O-vacancy defect near the interface of an amorphous Hf0.5Zr0.5O2 film on amorphous SiO2, 0.8 Å into the amorphous SiO2 from interface 1, total charge +1, reaction: H in the O vacancy → the vacancy + H on a nearby anion
functional: DFT-r2SCAN
remark: one path at one site in one model; not checked against measurements
energy barrier from the initial state to the transition state: 1.13 eV
activation energy for the reverse reaction, Ea,r: 1.73 eV
energy of reaction (final minus initial state): -0.60 eV

O vacancy near the interface of HfO2/SiO2 on Si(001) (model 2), 2.6 Å into the amorphous SiO2 from interface 1, the upper (001) face of Si against SiO2, total charge 0, reaction: Si-Si + H2O → Si-OH + H-Si
functional: RPBE
remark: one path at one site in one model; may include a change elsewhere in the stack; not checked against measurements
energy barrier from the initial state to the transition state: 0.96 eV
activation energy for the reverse reaction, Ea,r: 3.30 eV
energy of reaction (final minus initial state): -2.34 eV

a C dangling bond (backed by three Si) near the interface of SiO2 on the polar faces of 4H-SiC, 0.8 Å into the 4H-SiC from interface 2, the C face, (000-1), of 4H-SiC against SiO2, total charge -1, reaction: C-H + H in a bond of the channel → bare C + H2
functional: DFT-r2SCAN
remark: one path at one site in one model; the bonds that change differ from those named; more than one step, with one saddle converged; only one step of a longer route, starting from an intermediate; the bond breaks after this top; the same calculation in HSE06 missed its lab check
energy barrier from the initial state to the transition state: 3.44 eV
activation energy for the reverse reaction, Ea,r: 1.98 eV

O vacancy near the SiO2/Si0.75Ge0.25(001) interface, Si0.75Ge0.25 coherently strained to Si, 5.7 Å into the amorphous SiO2 from interface 1, total charge 0, reaction: Si-Si + HF → Si-F + H-Si
functional: RPBE
remark: one path at one site in one model; the reactants have a lower arrangement; not checked against measurements
energy barrier from the initial state to the transition state: 1.28 eV
energy of reaction (final minus initial state): -1.81 eV

2Al+1Ga-backed N dangling-bond trap near SiO2 on polar-face Al0.25Ga0.75N, 0.8 Å into the Al0.25Ga0.75N from interface 2, the N face, (000-1), of Al0.25Ga0.75N against SiO2, total charge 0, reaction: N-H → bare N + H on a nearby anion
functional: DFT-r2SCAN
remark: one path at one site in one model; not checked against measurements
energy barrier from the initial state to the transition state: 1.12 eV

near-interface As dangling bond back-bonded to one Al, one Ga and one In in Al2O3/As-terminated In0.5Ga0.5As(001), 1.0 Å into the In0.5Ga0.5As from interface 2, the lower As-terminated (001) face of In0.5Ga0.5As against Al2O3, total charge -1, reaction: As-H → bare As + H in a nearby bond
functional: HISS
remark: one path at one site in one model; the bonds that change differ from those named; not checked against measurements
energy barrier from the initial state to the transition state: 0.96 eV
activation energy for the reverse reaction, Ea,r: 0.89 eV
energy of reaction (final minus initial state): 0.07 eV

SiO2 on Si0.5Ge0.5(001) strained to Si, Si dangling bond (backed by two Si and one Ge, a centre of the Pb family) near the interface, 0.9 Å into the Si0.5Ge0.5 from interface 1, total charge 0, reaction: Si• + HF → Si-F + H
functional: DFT-HSE06
remark: one path at one site in one model; the released atom ends up bonded, not free; an end point may not be fully relaxed; more than one step, with one saddle converged; not checked against measurements
energy barrier from the initial state to the transition state: 1.39 eV

a Ge dangling bond (backed by three Ge) near the interface of GeO2 on Ge(111), 1.0 Å into the Ge from interface 1, total charge 0, reaction: Ge• + H2 → Ge-H + H
functional: DFT-HSE06
remark: one path at one site in one model; the released atom ends up bonded, not free; may include a change elsewhere in the stack; the reactants have a lower arrangement; not checked against measurements
energy barrier from the initial state to the transition state: 1.03 eV
energy of reaction (final minus initial state): 0.07 eV